Simulation summary

r2SCAN predicts that trigonal Rb2SnSb2Se6 (P-3, no. 147) has a formation energy per atom of -0.72 eV/atom.
r2SCAN predicts that cubic V6MnGe (Pm-3, no. 200) has a formation energy per atom of -0.23 eV/atom.
r2SCAN predicts that tetragonal FeGaAl (I4mm, no. 107) has a formation energy per atom of -0.12 eV/atom.
r2SCAN predicts that wurtsalt ZnZrN2 (P3m1, no. 156) has a formation energy per atom of -1.12 eV/atom.
HSE06 predicts that Ca7SnGe16O40 (C2) has a formation energy per atom of -2.06 eV/atom.
r2SCAN predicts that tetragonal CuInSiTe4 (I-4, no. 82) has a formation energy per atom of -0.25 eV/atom.
r2SCAN gives Ga2AlTe3 (C2/m) a formation energy per atom of -0.46 eV/atom.
r2SCAN predicts that monoclinic La2Cu(SeO3)4 (P21/c, no. 14) has a formation energy per atom of -1.74 eV/atom.
r2SCAN predicts that Sr2Au3Cd5 (Cmc21) has a formation energy per atom of -0.47 eV/atom.
Measurements on MgGeO3 (phase not stated) find a formation enthalpy of -1208.3 kJ/mol (298 K). r2SCAN gives post-perovskite magnesium metagermanate a formation energy per atom of -2.21 eV/atom.
r2SCAN+rVV10 predicts that monoclinic Ba2TmCl7 (P21/c, no. 14) has a formation energy per atom of -2.91 eV/atom.
r2SCAN+rVV10 gives cubic Ge7Si (P-43m, no. 215) a formation energy per atom of 0.00 eV/atom.
r2SCANh gives monoclinic BaHg12Cd11O24 (C2/m, no. 12) (NSP calculation) a formation energy per atom of -0.90 eV/atom.
r2SCAN+rVV10 predicts that monoclinic Mg4VO5 (C2/m, no. 12) has a formation energy per atom of -2.89 eV/atom.
HSE06 predicts that SrBi2O6 (P-31m) has a formation energy per atom of -1.31 eV/atom.
r2SCAN+rVV10 gives trigonal Ba2SnTe3 (P-3m1, no. 164) a formation energy per atom of -1.45 eV/atom.